First-principles data

bare β-Si3N4(0001), Cl atom (bonded to Si of the surface; one of 3 alike) of reacted AlCl3 (split into Al (on N) and 3 × Cl (on Si)), coverage 0.67 per nm²
functional: r²SCAN ΔSCF on r²SCAN+rVV10 geometries
remark: its lab check passed, but had no case like this; the surface is metastable, as it has a lower form; other products may be lower
Cl 2p3/2 core-electron binding energy (CEBE) from the adsorbate-free substrate's vacuum level on a scale anchored to one measured line: 205.11 eV

low-density amorphous InGaZnO4 (4.75 g/cm³), O atom (neighbours Zn at 1.86 Å (which has 3 O), Zn at 1.95 Å (4 O), In at 2.05 Å (5 O); 2.68 Å from the defect) at interstitial H (charge 0; as H on metal; nearest metals Zn at 1.6 Å, In at 2.1 Å, Zn at 3.2 Å, In at 3.5 Å and Ga at 3.6 Å)
functional: r2SCAN
remark: a learned potential made the glass; the structure isn't a minimum in HSE06; this form is never the stable one in HSE06
local s spin magnetization inside the PAW sphere: 0.003 electrons
p-projected spin density integrated over the atomic PAW sphere: 0.130 electrons